Formula, Space group, Functional, ΔH_mix relative to SnCdSSe (Pmmn) and SnCdSTe (Pmmn) [meV atom⁻¹]
Sn2Cd2S2TeSe, Pmm2, DFT-r2SCAN, 7.153